Simulation summary

Formula, Space group, System, Method, Remark, Result
otherwise hydrogen-covered 4H-SiC(000-1), -, "reaction Si2H6(g) → SiH3* + SiH3* (dissociative adsorption) at two neighbouring top atoms (bare C and bare C), surface cell area 0.98 nm²", ωB97M-V//r2SCAN+rVV10, not checked against measurements, adsorption energy before reaction (negative if bound) -0.48 eV; reaction energy (from the separated reactants to the product) -5.14 eV
non-crystalline Ga2O3, -, "O atom (bonded to 3 Ga; 2.84 Å from the defect) at an O vacancy with one H 2.4 Å away (charge -1; as H on metal; the missing O was bonded to 4 Ga; the metals nearest to the vacant site are Ga at 1.2 Å, Ga at 1.5 Å, Ga at 3.2 Å, Ga at 3.4 Å and Ga at 3.4 Å)", r2SCAN meta-GGA, such values missed their lab check; a learned potential made the glass; metals trap two of the electrons, quadrupole coupling C_Q of ¹⁷O 5.68 MHz; field-gradient asymmetry η 0.30
WC, P-6m2, "Br migration by the interstitial mechanism, at rest Br takes a site of C and pushes that atom out, in the slowest direction, along [001]", RPBE + harmonic transition-state theory on rescaled r2SCAN geometries and vibrations, "not checked against measurements; the small cell strains the interstitial, raising its energy; the small cell strains the saddle, raising its energy; one saddle of the network is mostly a move of host atoms, with an assumed prefactor; a lower path may have been missed; most of the impurity would be trapped at vacancies, so a measured diffusivity would be lower", log10 of the diffusivity in m²/s (100 °C) -89.5; log10 of the diffusivity in m²/s (400 °C) -52.8; log10 of the diffusivity in m²/s (800 °C) -35.8; activation energy of diffusion (Arrhenius slope at 400 °C) 6.09 eV; log10 of the diffusion prefactor D0 in m²/s (400 °C) -7.2
a single Co adatom on Ru(0001) with Zr in a quarter of its top layer, -, -, r2SCAN+rVV10, not checked against measurements; the added element's arrangement is assumed, hopping diffusion barrier in the easiest direction 0.968 eV
silicon, -, "vanadium at an interstitial site next to a substitutional Au atom, -1 charge state, S = 3/2, near-C3v symmetry", HSE06 hybrid DFT, sensitive to the k-mesh, net spin on all the Au atoms -0.04 electrons; net spin on all the Si atoms 0.57 electrons; net spin on all the V atoms 2.48 electrons
polar orthorhombic (Pca21) Hf0.5Zr0.5O2 with Al on 6.25% of the cation sites and Ta on 6.25% of the cation sites, -, "lattice-matched to the polar phase's (001) plane under 0% biaxial strain, own minimum-energy orientation, cation disorder from a single Hf14Zr14Al2Ta2O64 SQS", DFT-LDA, not checked against measurements, shortest edge of the pseudocubic cell 4.958 Å; middle edge of the pseudocubic cell 4.990 Å; longest edge of the pseudocubic cell 5.193 Å
α-alumina, -, "Y_Al-Si_Al, charge 0, spin 1/2, about C3 symmetry, nucleus: Al with 6 O at 1.79 to 2.00 Å, 3.76 Å from the atom with the most spin, mean of 3 alike", HSE06 hybrid DFT, this charge is never the stable one, quadrupole coupling eQVzz/h of ²⁷Al -5.49 MHz; field-gradient asymmetry η 0.83; net spin on the atom (in its Voronoi cell) 0.003 electrons; net s spin on the atom (in its PAW sphere) 0.001 electrons; net p spin on the atom (in its PAW sphere) 0.001 electrons; net d spin on the atom (in its PAW sphere) 0.001 electrons
amorphous In-Zn oxide (In:Zn = 5:1), -, "In atom (bonded to 5 O; to 6 O without the defect; 2.46 Å from the defect) at an O vacancy (charge +2; the missing O was bonded to 2 In and 1 Zn; nearest metals Zn at 2.1 Å, In at 2.5 Å, In at 2.5 Å, Zn at 2.6 Å and In at 3.4 Å)", r2SCAN meta-GGA, "such values missed their lab check, which had only other elements; a learned potential made the glass; the sign means little, as η is near 1", quadrupole coupling C_Q of ¹¹⁵In -238 MHz; field-gradient asymmetry η 0.93
"H-terminated Si0.5Ge0.5(100)-(2×1), one H per dimer atom, with added O at 0.8 nm⁻²", -, "recoil ejection of SiO from the surface, outward-normal kick to the whole SiO group incl. shared ligands, 3 Si-Ge and 1 O-Si bonds to the surface, Si 2.83 Å below the highest atom, 1.22 nm² cell, 0 K, one trajectory, 10.31 eV recoil", r2SCAN molecular dynamics, -, greatest force pulling the SiO back 5.48 eV/Å; rise of the SiO at the greatest force 0.87 Å; angle of its flight from the normal (as the SiO comes clear) 16 degrees; kinetic energy of its lateral motion (as the SiO comes clear) 0.13 eV; kinetic energy of its rotation and vibration (as the SiO comes clear) 0.19 eV; kinetic energy of the slab (as the SiO comes clear) 0.83 eV
reaction Rh(MeCp)(chd)* → Rh(MeCp)* + chd* on Rh(111) precovered with 7.6 CO per nm², -, "1.57 nm² cell, chd: 1,3-cyclohexadiene", harmonic transition-state theory on rev-vdW-DF2, "this method missed its lab check on clean surfaces' barriers; the barrier may be too high, as the path starts above the reactants' lowest state; any barrier to entering the layer is left out; may be too fast, as any rise to the separated fragments isn't counted", "log10 of the reaction probability per collision from the gas (300 °C, if the layer doesn't block it) 0.0"
beta-silicon nitride, -, "P_Si-Hf_Si, charge -3, atom: P with 2 N at 1.83 to 1.84 Å, part of the defect", HSE06 ΔSCF on r2SCAN geometries, "such values missed their lab check, which had only other elements", core-level P 2p binding-energy shift (relative to P on Si's site at charge +1) -6.23 eV
clean InN(0001)-(2×2) surface with In adatoms, -, "reaction SiH2Cl2(g) → SiH2Cl* + Cl* (dissociative adsorption; SiH2Cl goes to the In adatom and Cl to the In rest atom) at an adatom and the nearest rest atom (bare In and bare In), surface cell area 1.30 nm²", r2SCAN+rVV10, -, Bader charge of the reacting Si atom at the transition state 2.58 e; Bader charge of the reacting Cl atom at the transition state -0.78 e
Si dangling bond (backed by three O) with added H near the interface of SiO2 on Si0.5Ge0.5(001) strained to Si, -, "within non-crystalline SiO2, 3.2 Å from interface no. 2", r2SCAN meta-GGA, one site in one model; a lower structure may be missing; the same calculation in HSE06 missed its lab check, binding energy (positive if bound) relative to a free H atom (charge 0 before and after) 4.21 eV; binding energy (positive if bound) relative to a free H atom (Fermi level at the VBM of Si0.5Ge0.5) 4.21 eV; binding energy (positive if bound) relative to a free H atom (Fermi level at mid-gap of Si0.5Ge0.5) 4.21 eV; binding energy (positive if bound) relative to a free H atom (Fermi level at the CBM of Si0.5Ge0.5) 4.21 eV
amorphous GaZnO_x (Ga/Zn = 5/1), -, "Ga atom (bonded to 4 O; 2.09 Å from the defect) at an O vacancy with one H 4.0 Å away (charge +1; as H on metal; the missing O was bonded to 3 Ga; the metals nearest to the vacant site are Ga at 1.7 Å, Ga at 2.1 Å, Ga at 2.4 Å, Ga at 3.0 Å and Ga at 3.4 Å)", r2SCAN meta-GGA, such values missed their lab check; a learned potential made the glass; includes a lasting rearrangement of the glass, quadrupole coupling C_Q of ⁷¹Ga 17.0 MHz; field-gradient asymmetry η 0.33
a shorted capacitor of polar (Pca21) Hf0.5Zr0.5O2 (111) between Pt(111) electrodes, -, "6 cation planes thick, ordered alloy, fcc Pt strained to fit the film, abrupt single-domain model, polarization counted from cubic fluorite, with 1/2 O added for each outermost cation at its top interface, polarized away from the top interface", r2SCAN+rVV10, not checked against measurements; an electrode reconstructed, out-of-plane zero-field polarization of the structure in the film's middle (counted from cubic fluorite) 23.3 μC/cm²; electric displacement field in the film's middle 20.8 μC/cm²; out-of-plane strain in the film's middle (relative to the bulk at the same in-plane lattice) 0.1 %
non-crystalline In2O3, -, "O atom (of a hydroxyl; neighbours In at 2.15 Å (which has 6 O), In at 2.25 Å (6 O), In at 2.27 Å (6 O); H at 0.992 Å; 0.99 Å from the defect) at interstitial H (charge +1; as a hydroxyl; nearest metals In at 2.6 Å, In at 2.6 Å, In at 2.6 Å, In at 2.7 Å and In at 2.8 Å)", r2SCAN meta-GGA, such values missed their lab check; a learned potential made the glass, quadrupole coupling C_Q of ¹⁷O -4.80 MHz; field-gradient asymmetry η 0.83
Ni(cyclo[CCHCHCHCH])Cp adsorbed on Al-terminated Ni2Al3(10-11), -, -, r2SCAN+rVV10//rev-vdW-DF2, the same calculation in rev-vdW-DF2 missed its lab check, "formation energy (against Ni(s), CH4(g) and H2(g)) 10.46 eV"
Si-terminated hexagonal MoSi2(10-11) with one Mo atom 4.6 Å below the surface replaced by Nb, -, -, rev-vdW-DF2, -, height of Nb above the clean surface's top atoms -4.54 Å; displacement of Nb from the lattice site 0.03 Å; distance from Nb to the nearest Si 2.57 Å; distance from Nb to the nearest Mo 3.16 Å; Bader charge of Nb 0.76 e; largest displacement of a host atom 0.05 Å
amorphous InGaO_x (In/Ga = 3/1), -, "O atom (neighbours Ga at 1.83 Å (which has 5 O), Ga at 1.99 Å (6 O), In at 2.14 Å (5 O), In at 2.36 Å (5 O); 2.85 Å from the defect) at an O vacancy (charge 0; the missing O was bonded to 4 In; nearest metals In at 1.7 Å, In at 2.3 Å, In at 2.6 Å, In at 2.7 Å and Ga at 2.9 Å)", LAK with a full core hole on r2SCAN geometries, such values missed their lab check; a learned potential made the glass; it may ionize in a larger cell, shift of the onset of the O K-edge absorption (relative to the same atom without the defect) -0.49 eV; shift of the centroid of the O K-edge absorption (relative to the same atom without the defect) -0.12 eV
ligand redistribution ZrF4(g) + TiCl4(g) → ZrClF3(g) + TiCl3F(g), -, -, collision-limit rate theory on r2SCAN-D4//ωB97X-D3(BJ), "not checked against measurements; no saddle was found, and the real rate may be far lower", "log10 of an upper bound on the rate constant in cm³ molecule⁻¹ s⁻¹ (100 °C, high-pressure limit) -9.6; log10 of an upper bound on the rate constant in cm³ molecule⁻¹ s⁻¹ (200 °C, high-pressure limit) -9.6; log10 of an upper bound on the rate constant in cm³ molecule⁻¹ s⁻¹ (300 °C, high-pressure limit) -9.6; log10 of an upper bound on the rate constant in cm³ molecule⁻¹ s⁻¹ (400 °C, high-pressure limit) -9.5"
bare monoclinic HfO2(-111) slab, -, "one impact of a neutral 25 eV F atom, at normal incidence, lateral offsets 0.80 Å from O (1.2 Å down from the top) and 1.59 Å from Hf (1.2 Å down from the top), surface at 0 K, at F_max on the projectile", r2SCAN meta-GGA, "not checked against measurements; one trajectory, not a mean", potential energy (relative to the slab at rest and the projectile far away) 9.46 eV
platinum dialuminide, "Fm-3m, no. 225", "fluorite structure, [111] tension at a constant hydrostatic pressure of 8 GPa, other stress components relaxed, stress and strain relative to the hydrostatic state", r2SCAN meta-GGA, past the first instability in r2SCAN, strain enthalpy (at 22.5% tensile strain) 235.4 meV/atom; strain enthalpy (at 25% tensile strain) 279.8 meV/atom; strain enthalpy (at 27.5% tensile strain) 327.1 meV/atom; strain enthalpy (at 30% tensile strain) 376.5 meV/atom; strain enthalpy (at 32.5% tensile strain) 427.1 meV/atom; strain enthalpy (at 35% tensile strain) 478.3 meV/atom
"SiMe2(NMe2)2 adsorbed on chlorinated rutile TiO2(110), with 2.6 terminal Cl and 2.6 bridging Cl per nm²", -, "coverage 0.87 × 10¹⁴ cm⁻², molecular state", r2SCAN+rVV10, "the gap nearly closes, so it's sensitive to the cell and method", net Bader charge on the adsorbate 0.35 e; vacuum level shift on adsorption -1.35 eV; magnitude of the adsorbate's Hirshfeld spin moment 0.35 μB
"In-Ga-Zn oxide (amorphous, 3:2:1 metal atomic ratio)", -, "O atom (of a hydroxyl; neighbours Zn at 2.08 Å (which has 4 O), In at 2.15 Å (6 O), In at 2.32 Å (6 O); H at 0.999 Å; 1.0 Å from the defect) at interstitial H (charge +1; as a hydroxyl; nearest metals In at 2.5 Å, Zn at 2.5 Å, Zn at 2.8 Å, In at 2.9 Å and In at 3.0 Å)", LAK ΔSCF on r2SCAN geometries, "a learned potential made the glass; without the cell's charged background, about 0.2 eV higher per unit of positive charge", core-level O 1s binding-energy shift (relative to its element's mean in the defect-free film) 1.42 eV